GaP
functional: GW (G₀W₀@LDA)
calculated minimum direct energy gap: 2.616 eV
measured: smallest direct gap = 2.78 eV (zincblende, 300 K)

TaP [P-6m2], +2.4% biaxial strain in the (0001) plane, other dimensions held
functional: r²SCAN
frequency of the lowest Γ-point optical mode (negative values denote imaginary frequencies): 292.5 cm⁻¹

BaPtSb [P$\bar{6}$m2]
functional: PBE
average DOS within approximately ±0.2 eV of the Fermi level: 0.680 states/eV per atom

TaPtSe4 [P2/m]
functional: PBE
average DOS within approximately ±0.2 eV of the Fermi level: 0.549 states/eV per atom

EuNi$_2$Ge$_2$ [I4/mmm]
functional: PBE
average volume per atom: 17 Å³/atom

AgIn [P-6m2], +2.25% uniaxial strain along [11-20]
functional: r²SCAN
average DOS within approximately ±0.2 eV of the Fermi level: 0.279 states/eV per atom
mean Fermi speed: 11.55 10⁵ m/s
strain energy: 2.274 meV/atom
uniaxial stress σ (positive in tension): 0.534 GPa

Ca$_6$AuGa [C2/m]
functional: PET-OMAD-S (machine-learned potential)
bulk modulus B$_0$: 24 GPa

Nb4CN2 [I4/mmm]
functional: r²SCAN
unit-cell parameter a: 4.421 Å
unit cell dimension c: 8.704 Å
volumetric mass density: 8.035 g cm⁻³
average distance from each atom to its closest neighbor: 2.150 Å